DFT results

crystal; system; theory; remark; result
non-crystalline Ta2O5 with 4.7 surface OH groups per square nanometer; "reaction C4H12NSi* + H2O → C4H13NOSi + H* at a full inhibitor layer of bis(dimethylamino)dimethylsilane (bound by SiMe2(NMe2)2 + H* → SiC4H12N* + C2H7N; 3.1 per nm²), at a gas pressure of 10 Pa, in a 1.27 nm² simulation cell"; transition-state theory on optB88-vdW//r2SCAN+rVV10; "r2SCAN+rVV10 missed its lab check on layers' densities and losses; a higher saddle may lie on the way; one patch of a glass that a learned potential made; the slab has a lower form; with estimated vibrations"; log10 of the first-order rate constant for reaction of the adsorbed species, in s⁻¹, at 250 °C -3.7
amorphous TiO2 with 4.1 OH per nm²; "reaction O-[C3H9Si]* + Hf(NMe2)4 → O-Hf(NMe2)3* + [C3H9Si]NMe2 (Hf(NMe2)4 = tetrakis(dimethylamido)hafnium) at a full inhibitor layer of (dimethylamino)trimethylsilane (bound by SiMe3(NMe2) + H* → SiC3H9* + C2H7N; 3.4 per nm²), less one molecule per cell,, 1.46 nm² cell, gas at 10 Pa"; transition-state theory on rev-vdW-DF2//r2SCAN+rVV10; "not checked against measurements; an unconfirmed saddle; one patch of a glass that a learned potential made; with estimated vibrations"; log10 of the first-order rate constant for reaction of the adsorbed species, in s⁻¹, at 250 °C -10.8
TiN(111), with a full layer of O in the places of the next N, and H on one O in three; reaction O-H* + MoO2Br2 → O-MoOBr2(OH)*, 0.93 nm² cell, gas at 10 Pa; transition-state theory on optB88-vdW//r2SCAN+rVV10; "r2SCAN+rVV10 missed its lab check on sticking probabilities; crowded by its periodic images; the adsorbed molecule is an ion"; "log10 of the first-order rate constant for reaction of the adsorbed species, in s⁻¹, at 250 °C 12.4; log10 of the forward turnover frequency in s⁻¹ at 250 °C, neglecting the reverse reaction 4.1"
OH-terminated amorphous Al2O3 (7.2 groups/nm²) bearing Ru(dmbd)(CO)2* formed from Ru(dmbd)(CO)3 by CO elimination; reaction Ru(dmbd)(CO)2* + H2 → RuH(CO)2(dmbd·H)*, at a gas pressure of 10 Pa, in a 1.11 nm² simulation cell; transition-state theory on rev-vdW-DF2//r2SCAN+rVV10; "not checked against measurements; a higher saddle may lie on the way; an unconfirmed saddle; from a constrained structure, not a true saddle; one patch of a glass that a learned potential made; the slab has a lower form"; log10 of the first-order rate constant for reaction of the adsorbed species, in s⁻¹, at 250 °C 0.4